First-principles data

Task: estimate the rev-vdW-DF2 result for AlGeS3 (P-31m) (remark: without LO-TO splitting).
Answer: top zone-centre optical mode 396 cm⁻¹

Q: What does r²SCAN+D3(BJ) give for C<sub>20</sub>H<sub>28</sub>Br<sub>2</sub>O<sub>4</sub> (P2<sub>1</sub>/c, #14) (at 2 GPa)?
A: The calculated E<sub>g</sub> is 4.0 eV.

Task: estimate the PBEsol+SOC result for Rh<sub>2</sub>USi<sub>2</sub> (I4/mmm, #139).
Answer: calculated E<sub>g</sub> 0.0 eV

Q: What does PBEsol give for Hg<sub>3</sub>ZnMg<sub>2</sub>Sr<sub>2</sub>Si<sub>4</sub> (Cm, #8)?
A: The density of states N(E) averaged over approximately E<sub>F</sub> ± 0.4 eV is 0.210 states/eV per atom.

Task: estimate the DD-PBE0 result for C16H11IO (P1).
Answer: calculated minimum vertical band gap 3.930 eV

Q: What does HSE06+D3(BJ) give for XeC2O4F2 (C2/m) (-4.5% biaxial strain in the (100) plane, other dimensions held)?
A: The calculated E<sub>g</sub> is 5.4 eV.

Task: estimate the PBEsol result for Hg<sub>2</sub>Cd<sub>2</sub>MgS<sub>5</sub> (R3m, #160) (at 2 GPa).
Answer: effective mass of electrons 0.07 m_e

Task: estimate the PBEsol result for L12 Pd<sub>3</sub>Ti (-2% biaxial strain in the (111) plane).
Answer: density of states N(E) averaged over approximately E<sub>F</sub> ± 0.2 eV 0.521 states/eV per atom, average band velocity magnitude at E<sub>F</sub> 2.200 10⁵ m/s, E(ε) − E(0) 16.74 meV atom⁻¹ and mean in-plane stress σ<sub>∥</sub> (positive = tensile) -9.571 GPa

Task: estimate the PBEsol result for Ag<sub>3</sub>AsO<sub>3</sub> (R3c, #161) (-0.75% biaxial strain in the (0001) plane).
Answer: effective mass of electrons 1.10 m_e

Task: estimate the LDA result for NiCo<sub>2</sub>RuGe<sub>2</sub> (P3m1, #156).
Answer: E<sub>form</sub> -0.2 eV atom⁻¹

Task: estimate the HSE06 result for Zr<sub>2</sub>LaNaO<sub>6</sub> (R3, #146).
Answer: E<sub>form</sub> -3.4 eV atom⁻¹

Task: estimate the PBEsol result for Ga<sub>2</sub>Ni<sub>4</sub>FeMn (P4/mmm, #123) (+3% uniaxial strain along [001]).
Answer: density of states N(E) averaged over approximately E<sub>F</sub> ± 0.2 eV 0.655 states/eV per atom, spin polarization near the Fermi level -45.77 %, highest spin moment of any atom 3.167 μB, E(ε) − E(0) 2.511 meV atom⁻¹ and σ (uniaxial, tension positive) 2.909 GPa

Q: What does PBEsol give for K<sub>2</sub>SiBr<sub>6</sub> (I4/m, #87)?
A: The volume is 29 A^3/atom.

Q: What does PBEsol give for Cu<sub>2</sub>SiSe<sub>3</sub> (Cc, #9) (+1.5% biaxial strain in the (100) plane)?
A: The volume is 21 A^3/atom.

Task: estimate the PBEsol result for Cu<sub>7</sub>ScO<sub>12</sub> (Im-3, #204).
Answer: volume 9 A^3/atom

Q: What does PBEsol give for TiMnScSi<sub>2</sub> (C2/m, #12)?
A: The E<sub>form</sub> is -0.7 eV atom⁻¹.

Task: estimate the optB88-vdW result for Zn<sub>2</sub>PbO<sub>3</sub> (Immm, #71) (remark: doubtful).
Answer: hole effective mass (harmonic mean over directions) 0.997 m_e

Experimentally, unstrained Ga2S3 (Cc) has a band gap of 3.2 eV.
Q: What does HSE06 give for monoclinic Ga2S3 (Cc) (+2.25% shear strain between [001] and [010])?
A: The calculated E<sub>g</sub> is 3.0 eV.

Task: estimate the r²SCAN result for Sc<sub>6</sub>AsP<sub>2</sub>Sb<sub>3</sub> (C2/m, #12) (-1.5% biaxial strain in the (010) plane).
Answer: density of states N(E) averaged over approximately E<sub>F</sub> ± 0.4 eV 0.190 states/eV per atom, E(ε) − E(0) 5.317 meV atom⁻¹ and mean in-plane stress σ<sub>∥</sub> (positive = tensile) -2.569 GPa

As measured, Xe (solid, Fm-3m) has a band gap of 9.32 eV (4.2 K, exciton absorption series limit).
Task: estimate the HSE06+D3 result for Xe (P6<sub>3</sub>/mmc, #194).
Answer: calculated E<sub>g</sub> 7.4 eV

Q: What does GW (G0W0 from r²SCAN) give for CO<sub>2</sub> (P4<sub>2</sub>/mnm, #136)?
A: The calculated E<sub>g</sub> is 10.6 eV.

Task: estimate the MACE-MPA-0 (machine-learned potential) result for SnO<sub>2</sub> (I4/m, #87) (+3.38% shear strain between [100] and [001]).
Answer: E(ε) − E(0) 2.790 meV atom⁻¹ and shear component of the stress tensor 1.695 GPa

Task: estimate the N12 result for Ti<sub>5</sub>Ge<sub>3</sub>C (P6<sub>3</sub>/mcm, #193).
Answer: density of states N(E) averaged over approximately E<sub>F</sub> ± 0.4 eV 0.615 states/eV per atom

Task: estimate the PBEsol result for Ni<sub>5</sub>AuPt<sub>4</sub> (P4/mmm, #123) (remark: doubtful).
Answer: magnetocrystalline anisotropy energy (positive for an easy axis) 0.457 meV atom⁻¹ and magnetocrystalline anisotropy energy density (positive for an easy axis) 5.634 MJ/m³